A surface Ir atom (bonded to H and 9 Ir; level with the adsorbate-free surface's top heavy atom; one of 3 alike) beside the adsorbed product of the step OMe* → H2C=O* + H* (earlier: OMe is adsorbed alone) on pristine Ir(111) (coverage 0.98 × 10¹⁴ cm⁻²) was studied in RPBE ΔSCF on r²SCAN+rVV10 geometries (remark: the product may have lower forms), where its BE(Ir 4f7/2) relative to the Fermi edge with single-line experimental calibration equals 60.36 eV and its Ir 4f7/2 binding energy shift relative to the substrate peak equals -0.45 eV.